Computed values

Compound  Space group  System  experiment  Method  Remark  Result
LiTlSnSb2  P-4m2  -  -  SCAN  -  density of states N(E) averaged over approximately EF ± 0.2 eV 0.301 states/eV per atom
selenium  Pm-3m  -  -  DFT-PBEsol  -  density of states N(E) averaged over approximately EF ± 0.2 eV 0.497 states/eV per atom; Fermi-surface average of vF 15.88 10⁵ m/s
AgAl3  P4/mmm  -3% biaxial strain in the (001) plane  -  DFT-r2SCAN  doubtful  density of states N(E) averaged over approximately EF ± 0.2 eV 0.319 states/eV per atom; Fermi-surface average of vF 10.01 10⁵ m/s
α-tungsten  -  -  shear modulus 148 GPa (drawn), Young's modulus 411 GPa (bcc), C11 522.39 GPa (cubic, single crystal, 297 K), C12 198 GPa (cubic, single crystal, 293 K)  DFT-PBE  -  density of states N(E) averaged over approximately EF ± 0.2 eV 0.449 states/eV per atom; Fermi-surface average of vF 7.867 10⁵ m/s; polycrystalline shear modulus in the Voigt-Reuss-Hill approximation 148.5 GPa; VRH Young's modulus 383.0 GPa; C11 514.2 GPa; C12 198.1 GPa
Ni4Bi3Sb  P-6m2  -  -  DFT-r2SCAN  -  density of states N(E) averaged over approximately EF ± 0.2 eV 0.585 states/eV per atom
Ag6InSn  P4/mmm  under biaxial strain of -1% in the (100) plane  -  DFT-PBE  -  density of states N(E) averaged over approximately EF ± 0.2 eV 0.287 states/eV per atom; E_strain 0.395 meV/atom; mean in-plane stress (negative in compression) -0.548 GPa
ZrTiTa2Si2  Amm2  at 6 gigapascals  -  DFT-r2SCAN  -  density of states N(E) averaged over approximately EF ± 0.2 eV 0.722 states/eV per atom
Hf7V  P-6m2  -  -  DFT-PBE  doubtful  density of states N(E) averaged over approximately EF ± 0.2 eV 1.228 states/eV per atom
Ta3Hf2C5  I4/mmm  on the lattice of Ta3Ti2C5  -  DFT-PBEsol  -  density of states N(E) averaged over approximately EF ± 0.2 eV 0.265 states/eV per atom
InGaBi2  P4/mmm  -  -  DFT-r2SCAN  -  density of states N(E) averaged over approximately EF ± 0.2 eV 0.493 states/eV per atom; Fermi-surface average of vF 10.15 10⁵ m/s
Pb2CuHgO4  P4/mmm  -  -  LDA+U  -  density of states N(E) averaged over approximately EF ± 0.2 eV 0.115 states/eV per atom
Co2Pt2SiGe  P3m1  -  -  DFT-PBE  -  density of states N(E) averaged over approximately EF ± 0.2 eV 0.660 states/eV per atom; spin polarisation of the electronic states near the Fermi level -36.20 %; maximum local spin moment 0.806 Bohr magnetons